When the reaction BH2* → BH* + H* on Ir(111) is calculated with optB88-vdW//rev-vdW-DF2 (remark: not checked against measurements), the ΔE of reaction with adsorbates at infinite separation is -0.52 eV. We ran optB88-vdW//rev-vdW-DF2 on the reaction Ru(Cp)* → Ru(cyclo[CCHCHCHCH])* + H* on Ru(0001) (remark: this method puts whole depositions too far uphill) and found that its ΔE of reaction with adsorbates at infinite separation is 0.02 eV. When the reaction BBB* → B2* + B* on Al-terminated γ-TiAl(110) is calculated with r²SCAN+rVV10//rev-vdW-DF2 (remark: not checked against measurements; the slab's lower magnetic state isn't used), the ΔE of reaction with adsorbates at infinite separation is 0.88 eV. When the etch step *Zr + *OH + HCl(g) → *Zr-Cl + H2O(g) (HCl turning OH into H2O) on monoclinic ZrO2(-111), hydroxylated, with 4.5 bridging OH groups per square nanometre (1.33 nm² cell) is calculated with r²SCAN+rVV10 (remark: not checked against measurements), the overall reaction energy, separated reactants to separated products is -0.50 eV, the best-site net reaction energy including product desorption, relative to the separated reactants is -0.64 eV, the energy of the adsorbed products relative to the separated reactants, before desorption is -1.77 eV and the energy to desorb the gaseous product is 1.27 eV. We ran r²SCAN+rVV10 on the reaction Hf(NO3)4 → HfN4O12* (with its ring open) at a full inhibitor layer of acetic acid (bound by AcOH → C2H3O2* + ½ H2; 7.4 per nm²) on clean tungsten (110) surface (1.48 nm² cell) (remark: not checked against measurements; its electronic state is in doubt; other bonds change too; the inhibitors move aside, over an unknown barrier) and found that its reaction energy from the separated reactants to the adsorbed products is -2.77 eV. We ran optB88-vdW//rev-vdW-DF2 on scission of surface-bound SiH3SiH2 into surface-bound SiH3 and SiH2 on Mo(110) (remark: not checked against measurements) and found that its ΔE of reaction with adsorbates at infinite separation is -1.53 eV. When the reaction Ru(EtCp)2 → Ru(EtCp)* + EtCp* (Ru(EtCp)2 = bis(ethylcyclopentadienyl)ruthenium) on native oxide of tungsten, modeled as amorphous WO3 with 4.1 OH per nm² (1.46 nm² cell) is calculated with rev-vdW-DF2//r²SCAN+rVV10 (remark: not checked against measurements; one patch of a glass that a learned potential made), the reaction energy from the separated reactants to the adsorbed products is 0.84 eV. When the reaction O2* → 2 O* on Ru/Si-terminated CsCl-type RuSi(110) precovered with 13.4 O per nm² (0.97 nm² cell) is calculated with RPBE//rev-vdW-DF2 (remark: not checked against measurements; the surface itself rearranges; the layer rearranges into a higher form than its reference, and a lower one may exist; an adsorbed state may be short-lived; it may split as it lands; the layer rearranges into a lower form than its reference; the layer has a lower arrangement that the search missed; may include a further rebuilding of the surface), the ΔE of reaction with adsorbates at infinite separation is -2.84 eV. We ran rev-vdW-DF2 on the elementary step SiH2F* + * → SiH2* + F* on Rh(211) (remark: not checked against measurements; a bond is so stretched that an adsorbate may be little more than its pieces) and found that its ΔE of reaction with adsorbates at infinite separation is 0.47 eV. We ran rev-vdW-DF2 on the surface reaction Al(CH3CH(CH2)CH3)2(ads) → Al(CH3CH(CH2)CH3)(ads) + CH3CH(CH2)CH3(ads) on RhAl(110) with Al/Rh termination (remark: this method puts whole depositions too far uphill) and found that its ΔE of reaction with adsorbates at infinite separation is 0.01 eV. We ran r²SCAN+rVV10//rev-vdW-DF2 on the reaction SiBr3* → SiBr2* + Br* on Si-terminated TiSi(210) (axes b < c < a) (remark: not checked against measurements) and found that its ΔE of reaction with adsorbates at infinite separation is -0.16 eV. When the reaction SiCl2(g) → SiCl2* (addition to dangling bonds; the Si atom bridges the two sites) at two neighbouring top atoms (bare C and bare C) on otherwise H-terminated 4H-SiC(000-1) (0.98 nm² cell) is calculated with rev-vdW-DF2//r²SCAN+rVV10 (remark: not checked against measurements), the energy of reaction, from isolated reactants to product is -3.92 eV. When SiClI2* → SiI2* + Cl* on the Si-terminated C54-TiSi2(111) surface is calculated with optB88-vdW//rev-vdW-DF2 (remark: not checked against measurements), the ΔE of reaction with adsorbates at infinite separation is 0.09 eV. We ran rev-vdW-DF2 on r²SCAN+rVV10 geometries on the reaction Hf-N + HF → Hf-F + H-N of one molecule with one Hf-N bond in Hf2Si2O5N2 (amorphous) (mean over 3 typical bonds) (remark: the same calculation in r2SCAN+rVV10 missed its lab check on reaction energies; a learned potential made the glass; the search is unsure in glasses with a metal; many such bonds gave no path; at some sites the attacked bond doesn't fully break) and found that its product-state energy with the free molecule plus empty glass as the zero of energy (negative = more stable) is -0.44 eV. We ran ωB97M-V//r²SCAN+rVV10 on the reaction O-[C4H12NSi]* + MoCp2H2 → O-MoH(C5H5)2* + [C4H12NSi]H (MoCp2H2 = bis(cyclopentadienyl)dihydridomolybdenum) at a full inhibitor layer of bis(dimethylamino)dimethylsilane (bound by SiMe2(NMe2)2 + H* → SiC4H12N* + C2H7N; 2.1 per nm²) on amorphous SiO2 with 4.1 OH per nm² (1.45 nm² cell) (remark: not checked against measurements; one patch of a glass that a learned potential made; the slab has a lower form) and found that its reaction energy from the separated reactants to the adsorbed products is 0.74 eV and its overall reaction energy, separated reactants to separated products is 1.29 eV. When the reaction Si-H + NH3 → Si-NH2 + H2 of one molecule with one Si-H bond in hydrogenated amorphous silicon carbonitride (SiCN:H) with 21% H (modelled as Si46N32C26H28) (lowest found in a search over such bonds) is calculated with r²SCAN on r²SCAN+rVV10 geometries (remark: the same calculation in r2SCAN+rVV10 missed its lab check on reaction energies; the glass is a bond-switching model; this glass's gap and easiest reactions may be those of defects), the ΔE_rxn (vs. free molecule + empty glass, by-product removed to the gas phase, negative = favourable) is -0.71 eV. When the reaction Al(CH3)2(Cp)* → Al(CH3)2* + (Cp)* on Al/Sc-terminated Al3Sc(111) is calculated with RPBE//rev-vdW-DF2 (remark: this method puts whole depositions too far uphill), the ΔE of reaction with adsorbates at infinite separation is -1.09 eV. When the reaction cyclo[C(CHC)CHCHCHCH]* → cyclo[C(CHC)CCHCHCH]* + H* on Al-terminated RuAl(100) is calculated with r²SCAN+rVV10//rev-vdW-DF2 (remark: not checked against measurements), the ΔE of reaction with adsorbates at infinite separation is 0.62 eV. When dissociation of adsorbed SiF3N(CH3)2 into SiF2N(CH3)2* and F* on Si-terminated Mo3Si(110) is calculated with r²SCAN+rVV10//rev-vdW-DF2 (remark: not checked against measurements), the ΔE of reaction with adsorbates at infinite separation is -0.61 eV. When the reaction Si-N + HCl → Si-Cl + H-N of one molecule with one Si-N bond in Si3N4 (amorphous) (at one 1.65 Å bond picked as typical, with the attacked Si bonded to 4 N, and the leaving N to 2 Si at an angle of 129° to the bond) is calculated with r²SCAN on r²SCAN+rVV10 geometries (remark: the same calculation in r2SCAN+rVV10 missed its lab check on reaction energies; a learned potential made the glass; other bonds change too; the molecule splits at another bond first; the attacked bond doesn't fully break), the product-state energy with the free molecule plus empty glass as the zero of energy (negative = more stable) is 2.00 eV. We ran RPBE//rev-vdW-DF2 on the reaction NH3* + F* → NH2* + HF* on the Co(0001) surface (remark: not checked against measurements) and found that its ΔE of reaction with adsorbates at infinite separation is 0.66 eV. We ran rev-vdW-DF2//r²SCAN+rVV10 on the etch step *ReCl4 + *Cl → ReCl5(g) (the Re is an adatom, and takes Cl from the terrace) on Re(0001) at a terrace loading of 1.0 Cl/nm² (1.05 nm² cell) (remark: not checked against measurements; a structure isn't fully relaxed) and found that its energy change to the adsorbed product in its lowest-energy binding mode found is 0.65 eV. When the reaction Ge-O + HF → Ge-F + H-O of one molecule with one Ge-O bond in amorphous GeO2 (at one 1.76 Å bond picked for a low transition state, with the attacked Ge bonded to 4 O, and the leaving O to 2 Ge at an angle of 110° to the bond) is calculated with r²SCAN on r²SCAN+rVV10 geometries (remark: the same calculation in r2SCAN+rVV10 missed its lab check on reaction energies; a learned potential made the glass; the attacked bond doesn't fully break), the product-state energy with the free molecule plus empty glass as the zero of energy (negative = more stable) is -0.53 eV. We ran RPBE//rev-vdW-DF2 on scission of surface-bound CHCHCC into surface-bound CHCC and CH on Cu(111) (remark: not checked against measurements) and found that its ΔE of reaction with adsorbates at infinite separation is 1.65 eV. When the reaction chain-C6* → CCCC* + C2* on Ni/Si-terminated NiSi(111) (chain-C6: a chain of bare carbon atoms) is calculated with r²SCAN+rVV10//rev-vdW-DF2 (remark: not checked against measurements; the surface itself rearranges), the ΔE of reaction with adsorbates at infinite separation is -0.35 eV. When the reaction Hf(OtBu)4 → HfC16H36O4(H)* (in which the surface's O-H bond parts, with what it took from the surface in brackets; Hf(OtBu)4 = tetrakis(tert-butoxo)hafnium) on amorphous MoO3 slab with a surface OH density of 4.1 per nm², modeling the native oxide on molybdenum (1.46 nm² cell) is calculated with r²SCAN+rVV10 (remark: not checked against measurements; one patch of a glass that a learned potential made), the E(adsorbed products) − E(separated reactants), with the surface annealed is -2.27 eV. We ran optB88-vdW//r²SCAN+rVV10 on the reaction PH3 → PH2* + H* (opening one of the surface's Si-Si bonds) on Si(100)-(2×1) with Cl-Si-Si-Cl surface dimers (one Cl per dimer atom) (1.18 nm² cell) (remark: not checked against measurements) and found that its reaction energy from the separated reactants to the adsorbed products is 0.37 eV. We ran r²SCAN+rVV10 on the reaction PH3(g) → PH2* + H* (dissociative adsorption) at the two atoms of one dimer (bare Si and bare Si) on clean Si(001)-2x1, one As in the nearest non-bonded like site of the top layer (2.36 nm² cell) (remark: not checked against measurements) and found that its energy of reaction, from isolated reactants to product is -2.43 eV. When the reaction Hf-O + H2 → Hf-H + H-O of one molecule with one Hf-O bond in HfSiO4 (amorphous) (at one 1.94 Å bond picked for a low transition state and for a low product, with the attacked Hf bonded to 7 O, and the leaving O to 2 Hf at an angle of 122° to the bond) is calculated with PBE0-D3(BJ) on r²SCAN+rVV10 geometries (remark: the same calculation in r2SCAN+rVV10 missed its lab check on reaction energies; a learned potential made the glass; other bonds change too; the search is unsure in glasses with a metal; the attacked bond doesn't fully break), the product-state energy with the free molecule plus empty glass as the zero of energy (negative = more stable) is 0.08 eV. When the reaction Hf-O + HF → Hf-F + H-O of one molecule with one Hf-O bond in HfAl2O5 (amorphous) (lowest found in a search over such bonds) is calculated with PBE0-D3(BJ) on r²SCAN+rVV10 geometries (remark: the same calculation in r2SCAN+rVV10 missed its lab check on reaction energies; a learned potential made the glass; the search is unsure in glasses with a metal; the attacked bond doesn't fully break), the product-state energy with the free molecule plus empty glass as the zero of energy (negative = more stable) is -1.33 eV. When the reaction cyclo[CH2CH2CH2CH2CH]* → cyclo[CH2CH2CH2CHCH]* + H* on Si-terminated tetragonal MoSi2(112) is calculated with RPBE//rev-vdW-DF2 (remark: not checked against measurements), the ΔE of reaction with adsorbates at infinite separation is 0.35 eV. When the reaction TiH(CH3)Cl2* + H* → Ti(CH3)Cl2* + H2* on Al-terminated Al3Ti(110) is calculated with r²SCAN+rVV10//rev-vdW-DF2 (remark: this method puts whole depositions too far uphill; may include the slab's own magnetism), the ΔE of reaction with adsorbates at infinite separation is 0.63 eV.